First-principles data

With DFT-r2SCAN, we obtain for a neutral Vac_Pt center in YPt2Cu [P4/mmm] (supercell size: 32 atoms) (remark: doubtful) a mean density of states in a window of roughly ±0.4 eV centred on EF of 0.212 states/eV per atom. Calculations on Y3PdAg2 [P-3m1] with optPBE-vdW yield a mean density of states in a window of roughly ±0.4 eV centred on EF of 0.740 states/eV per atom. Calculations on a Zr_Ti center (8-fold site) in Ti5Si3O [P6_3/mcm] (3.33% Zr-doped) with DFT-PBEsol yield a mean density of states in a window of roughly ±0.4 eV centred on EF of 0.547 states/eV per atom. With DFT-PBEsol, we obtain for a neutral Nb_Hf center in HfNb2VC4 [I4/mmm] (supercell size: 32 atoms) a mean density of states in a window of roughly ±0.4 eV centred on EF of 0.426 states/eV per atom. With MS-PBEl, we obtain for Mn15RuN16 [Im-3m] (remark: not the ground state) a mean density of states in a window of roughly ±0.4 eV centred on EF of 0.456 states/eV per atom, a degree of spin polarisation around EF of 31.03 % and a maximum local spin moment of 3.528 Bohr magnetons. Calculations on La2AgAl7 [P-4m2] with DFT-HSE06 yield a mean density of states in a window of roughly ±0.4 eV centred on EF of 0.279 states/eV per atom. With DFT-r2SCAN, we obtain for Re substituting for Au in purple plague (AuAl2) [Fm-3m] (1 in 16) (remark: doubtful) a mean density of states in a window of roughly ±0.4 eV centred on EF of 0.362 states/eV per atom. Calculations on Pb substituting for Al in hcp Al [P63/mmc] (1 in 48) with DFT-HSE06 yield a mean density of states in a window of roughly ±0.4 eV centred on EF of 0.399 states/eV per atom.